DFT results

crystal; space group; case; functional; result
tetragonal Ir3ZnGa2; P4/mmm, #123; 193Ir Mössbauer parameters; DFT (r2SCAN); ⟨δ⟩ relative to Ir metal -1.23 mm/s
tetragonal Sr2RhSn8; P4/mmm, #123; -; DFT (r2SCAN); "interband imaginary permittivity ε″ at 3 eV 11; interband imaginary permittivity ε″ at 5 eV 5.3"
tetragonal Sr3Mg4; I4/mmm, #139; -; DFT (r2SCAN); N(EF) 0.72 per eV per atom
tetragonal MnAu3; P4/mmm, #123; -; DFT (r2SCAN); "Mn 3d partial density of states at the Fermi level per eV per Mn atom 0.28; Au 5d partial density of states at the Fermi level per eV per Au atom 0.073"